{"compound": "CsTlCdSe2", "space_group": "C2/m, no. 12", "method": "r2SCAN+rVV10", "volume [Å³/atom]": 34.3}
{"compound": "NiPd5", "space_group": "Cmmm, no. 65", "method": "r2SCAN", "mean Bader basin volume (Ni) [Å³]": 11.1, "mean Bader basin volume (Pd) [Å³]": 15.0}
{"compound": "ordered AuGaSe1.5S0.5", "space_group": "C2, no. 5", "method": "r2SCAN", "shear modulus [GPa]": 15.8, "Young's modulus [GPa]": 40.6, "Poisson ratio": 0.29, "density [g/cm³]": 6.94, "hydrostatic bulk modulus [GPa]": 31.1, "universal anisotropy index": 2.1}
{"compound": "KBiZnTe3", "space_group": "P21/m, no. 11", "method": "r2SCAN+rVV10", "band centre from the valence band top (filled shells, Zn 3d) [eV]": -6.74, "electrons per atom (filled shells, Te 5s)": 1.9, "band centre from the valence band top (filled shells, Te 5s) [eV]": -10.34, "electrons per atom (filled shells, Te 5p)": 4.8, "band centre from the valence band top (filled shells, Te 5p) [eV]": -1.73}
{"compound": "YTaPd2Sn2", "space_group": "Pmn21, no. 31", "method": "r2SCAN", "electrons per atom (filled shells, Y 4d)": 2.1, "band centre from the valence band top (filled shells, Y 4d) [eV]": -2.21, "electrons per atom (filled shells, Ta 5d)": 3.8, "band centre from the valence band top (filled shells, Ta 5d) [eV]": -2.32, "electrons per atom (filled shells, Pd 4d)": 9.2, "band centre from the valence band top (filled shells, Pd 4d) [eV]": -4.02}
{"compound": "HfPt6Zn5", "space_group": "Cmmm, no. 65", "method": "r2SCAN", "shear modulus [GPa]": 73.1, "Young's modulus [GPa]": 195, "Poisson ratio": 0.33, "density [g/cm³]": 15.7, "hydrostatic bulk modulus [GPa]": 196, "universal anisotropy index": 0.45}
{"compound": "LiAg2VSe4", "space_group": "I-42m", "method": "r2SCAN+rVV10", "electron mass (in the ab plane) [m_e]": 0.72, "electron mass (along c) [m_e]": 0.54}
{"compound": "Cu3Ti8S16", "space_group": "C2/m, no. 12", "method": "r2SCAN", "energy of formation [eV/atom]": -1.35}
{"compound": "Hf3TaZn2", "space_group": "P4/mmm", "method": "r2SCAN", "permittivity at 633 nm (ε1)": 4.7, "permittivity at 633 nm (ε2)": 19}
{"compound": "Nb2PtAu2", "space_group": "Immm, no. 71", "method": "r2SCAN", "mean Bader basin volume (Nb) [Å³]": 13.7, "mean Bader basin volume (Pt) [Å³]": 19.6, "mean Bader basin volume (Au) [Å³]": 18.7}
{"compound": "BiVSbO6", "space_group": "C2/c, no. 15", "method": "HSE06", "sizes of the largest moments within atomic spheres (V) [μB]": 0.80}
{"compound": "La2CuGe3", "space_group": "Fmmm", "method": "r2SCAN", "nearest neighbours (Cu–Ge) [Å]": 2.34, "nearest neighbours (La–Ge) [Å]": 3.26}
{"compound": "TaNi2Se2S", "space_group": "P21/m, no. 11", "method": "r2SCAN+rVV10", "states at the Fermi level per eV per atom of its element (Ni 3d)": 1.02, "states at the Fermi level per eV per atom of its element (Ta 5d)": 0.39, "states at the Fermi level per eV per atom of its element (Se 4p)": 0.32, "states at the Fermi level per eV per atom of its element (S 3p)": 0.46}
{"compound": "HfRh4Zn3", "space_group": "P4/mmm", "method": "r2SCAN", "energy of formation [eV/atom]": -0.71}
{"compound": "Cs2TlAg2Br7", "space_group": "I4/mmm, no. 139", "method": "r2SCAN+rVV10", "plasma frequency [eV]": 2.33, "rms Fermi velocity [×10⁵ m/s]": 6.18, "resistivity times mean free path [×10⁻¹⁶ Ω m²]": 56.4, "lowest plasma frequency [eV]": 0.23, "highest plasma frequency [eV]": 2.85, "resistivity times mean free path along best axis [×10⁻¹⁶ Ω m²]": 37.7}
{"compound": "Sr3Ta2O8", "space_group": "C2/c, no. 15", "method": "r2SCAN", "bulk modulus [GPa]": 95}